Simulation summary

Compound; Space group; Case; Theory; Defect formation enthalpy ΔHf [eV]
monoclinic IrAgBi2O8; P2/m, no. 10; neutral O vacancy (site 2 of 3), 24-atom supercell, elemental reference states; vdW-DF2; 1.14